Task: estimate the ωB97M-V/SMD//B3LYP-D4 result for the aqueous cleavage of the Si-B bond of Si(OH)3-BH3⁻ (a cluster model of boron-doped silicon) by F⁻ (3 further explicit waters, etchant at 1 mol/L, a second alternative to the lowest path found, dissociative path) (remark: this method missed its lab check; continuum solvation is poor at so high a charge).
Answer: Gibbs free energy barrier at 25 °C (largest rise from the reactants or any preceding minimum) 155.5 kJ/mol

Q: What does LC-ωPBE-D3(BJ)/SMD//B3LYP-D4 give for the splitting of the silicon model compound SiH(SiH₃)₂-SiH₃ at the Si-Si bond by the F⁻ anion in water (direct mechanism with no adduct intermediate, 6 additional explicit waters, etchant concentration 1 mol/L) (remark: this method missed its lab check)?
A: The Gibbs free energy barrier at 25 °C (largest rise from the reactants or any preceding minimum) is 133.3 kJ/mol and the base-10 logarithm of the per-bond Eyring rate in s⁻¹ at 25 °C and an etchant concentration of 1 mol L⁻¹ is -10.6.

Q: What does r2SCAN-D4/SMD//B3LYP-D4 give for HF-induced splitting of SiF₃-N(CH₃)₂ (SiCN model cluster) at its Si–N bond under aqueous conditions (explicit solvation by 3 further H2O, 1 mol dm⁻³ etchant, associative mechanism as an alternative to the lowest route found) (remark: this method missed its lab check; rough, as a constrained structure stands in for a saddle; ωB97M-V's Si-N barriers are far below those from measured etch rates)?
A: The Gibbs free energy barrier at 25 °C (largest rise from the reactants or any preceding minimum) is 56.1 kJ/mol.

Task: estimate the ωB97M-V/C-PCM//B3LYP-D4 result for the aqueous-phase reaction in which the HO₂⁻ anion oxidizes the Si-H bond of a Si(SiH₃)₃-H cluster used to model silicon (6 additional explicit waters, etchant concentration 1 mol L⁻¹, via a stepwise oxidation mechanism, not the lowest route located) (remark: this method missed its lab check; probably too high, as this functional overestimates saddles with a long O-O bond).
Answer: Gibbs free energy barrier at 25 °C (largest rise from the reactants or any preceding minimum) 96.7 kJ/mol

Q: What does LC-ωPBE-D3(BJ)/SMD//B3LYP-D4 give for the aqueous cleavage of the Si-H bond of Si(OH)-H on an edge of a ten-atom cage cut from silicon and capped with H, as on a (100) face (a cluster model of silicon) by HF with H3O⁺ (3 additional explicit water molecules, 1 M preassociated etchant, alternative associative pathway, not the lowest path found) (remark: this method missed its lab check)?
A: The Gibbs free energy barrier at 25 °C (largest rise from the reactants or any preceding minimum) is 80.1 kJ/mol.

Task: estimate the r2SCAN-D4/SMD//B3LYP-D4 result for HF₂⁻-mediated W–O bond scission in the WO₃ model cluster WO₂(OH)-OWO₂OH in water (3 extra explicit H2O, [etchant] = 1 M, incoming ligand coordinates to the metal first) (remark: this method missed its lab check; the metal has fewer neighbors than in many solids, so may react far more easily than its film; the metal may hold too few waters; ωB97M-V's barriers on metals are below measured ones; forms with a further bridge, which can be much lower, were left out).
Answer: Gibbs free energy barrier at 25 °C (largest rise from the reactants or any preceding minimum) 52.6 kJ/mol and base-10 logarithm of the per-bond Eyring rate in s⁻¹ at 25 °C and an etchant concentration of 1 mol L⁻¹ 3.6

Q: What does LC-ωPBE-D3(BJ)/SMD//B3LYP-D4 give for attack by H₃PO₄(aq) on the SiON model cluster Si(OSiH₃)₂(NH₂)-OSiH₃ with rupture of the Si–O bond (explicit solvation by 3 further H2O, 1 mol dm⁻³ etchant, associative mechanism as an alternative to the lowest route found) (remark: this method missed its lab check; rough, as a constrained structure stands in for a saddle)?
A: The Gibbs free energy barrier at 25 °C (largest rise from the reactants or any preceding minimum) is 49.9 kJ/mol.

Task: estimate the ωB97M-V/SMD//B3LYP-D4 result for SiGe cluster model Ge(SiH₃)₂(OH)-H undergoing Ge-H oxidation by aqueous HO₂⁻ (3 additional explicit waters, etchant concentration 1 mol L⁻¹, via a stepwise oxidation mechanism, not the lowest route located) (remark: this method missed its lab check; rough, as a constrained structure stands in for a saddle; probably too high, as this functional overestimates saddles with a long O-O bond; ωB97M-V's barriers for Ge and SiGe are far above those from measured etch rates).
Answer: Gibbs free energy barrier at 25 °C (largest rise from the reactants or any preceding minimum) 115.9 kJ/mol

Q: What does ωB97M-V/C-PCM//B3LYP-D4 give for Si-O scission by HF(aq) + H₃O⁺(aq) in SiF₃-OZr(OH)₃ (Zr silicate cluster) (associative reaction path, 1 M etchant as a preformed complex, 3 added explicit waters) (remark: this method missed its lab check; the metal has fewer neighbors than in many solids, so may react far more easily than its film; the metal may hold too few waters; forms with a further bridge, which can be much lower, were left out)?
A: The Gibbs free energy barrier at 25 °C (largest rise from the reactants or any preceding minimum) is 35.9 kJ/mol and the log10 of the Eyring rate constant per bond (s⁻¹) at 25 °C and 1 M preassociated etchant is 6.5.

Q: What does ωB97M-V/SMD//B3LYP-D4 give for the aqueous cleavage of the Si-H bond of SiH-H on an edge of a ten-atom cage cut from silicon and capped with H, as on a (100) face (a cluster model of silicon) by water (helped by H3PO4) (direct mechanism with no adduct intermediate, 3 additional explicit waters, etchant concentration 1 mol/L) (remark: this method missed its lab check)?
A: The Gibbs free energy barrier at 25 °C (largest rise from the reactants or any preceding minimum) is 141.2 kJ/mol, the base-10 logarithm of the per-bond Eyring rate in s⁻¹ at 25 °C and an etchant concentration of 1 mol L⁻¹ is -12.0 and the log k_2 (Eyring, per bond, k_2 in M⁻¹ s⁻¹, 25 °C, infinite dilution) is -12.0.

Task: estimate the DLPNO-CCSD(T)/CBS//B3LYP-D4 plus ωB97M-V/SMD solvation result for OH⁻-mediated Si–O bond scission in the SiO₂ model cluster SiF₃-OSi(OH)₃ in water (no further explicit waters, etchant at 1 mol/L, associative path) (remark: this method missed its lab check; with so few waters the barrier may be far off).
Answer: Gibbs free energy barrier at 25 °C (largest rise from the reactants or any preceding minimum) 84.9 kJ/mol and base-10 logarithm of the per-bond Eyring rate in s⁻¹ at 25 °C and an etchant concentration of 1 mol L⁻¹ -2.1

Task: estimate the PBE0-D3(BJ)/SMD//B3LYP-D4 result for OH⁻-mediated Ge–O bond scission in the GeO₂ model cluster Ge(OH)₃-OGe(OH)₃ in water (+1 explicit H2O, [etchant] = 1 M, associative route) (remark: this method missed its lab check; with so few waters the barrier may be far off).
Answer: Gibbs free energy barrier at 25 °C (largest rise from the reactants or any preceding minimum) 33.0 kJ/mol and base-10 logarithm of the per-bond Eyring rate in s⁻¹ at 25 °C and an etchant concentration of 1 mol L⁻¹ 7.0

Task: estimate the LC-ωPBE-D3(BJ)/SMD//B3LYP-D4 result for the aqueous cleavage of the Si-N bond of Si(NH2)3-NH2 (a cluster model of silicon nitride) by H3PO4 (no further explicit waters, etchant at 1 mol/L, an alternative to the lowest path found, associative path) (remark: this method missed its lab check; ωB97M-V's Si-N barriers are far below those from measured etch rates).
Answer: Gibbs free energy barrier at 25 °C (largest rise from the reactants or any preceding minimum) 40.2 kJ/mol

Task: estimate the LC-ωPBE-D3(BJ)/SMD//B3LYP-D4 result for the aqueous acid hydrolysis with H₃O⁺ of the Sn–O bond of SnF₃–OSi(OH)₃ (cluster model of Sn silicate) (3 more waters included explicitly, 1 mol dm⁻³ etchant, proceeds by hydrolysis) (remark: this method missed its lab check; the metal has fewer neighbors than in many solids, so may react far more easily than its film; the metal may hold too few waters; ωB97M-V's barriers on metals are below measured ones; forms with a further bridge, which can be much lower, were left out).
Answer: Gibbs free energy barrier at 25 °C (largest rise from the reactants or any preceding minimum) 55.7 kJ/mol and base-10 logarithm of the per-bond Eyring rate in s⁻¹ at 25 °C and an etchant concentration of 1 mol L⁻¹ 3.0

Task: estimate the DLPNO-CCSD(T)/CBS//B3LYP-D4 plus ωB97M-V/SMD solvation result for the aqueous cleavage of the Si-C bond of SiF3-CH=CH2 (a cluster model of a low-k film, as made or after a plasma) by F⁻ (3 additional explicit water molecules, 1 M etchant, associative mechanism) (remark: this method missed its lab check).
Answer: Gibbs free energy barrier at 25 °C (largest rise from the reactants or any preceding minimum) 122.7 kJ/mol and base-10 logarithm of the per-bond Eyring rate in s⁻¹ at 25 °C and an etchant concentration of 1 mol L⁻¹ -8.7

Task: estimate the PBE0-D3(BJ)/SMD//B3LYP-D4 result for HF-induced splitting of In(OH)₂(H₂O)-AsH₂ (InAs model cluster) at its In–As bond under aqueous conditions (1 M etchant, 4 extra explicit solvent waters, competing path to the lowest found, bond from metal to incoming group forms first) (remark: this method missed its lab check; the metal has fewer neighbors than in many solids, so may react far more easily than its film; the metal may hold too few waters; ωB97M-V's barriers on metals are below measured ones).
Answer: Gibbs free energy barrier at 25 °C (largest rise from the reactants or any preceding minimum) 97.4 kJ/mol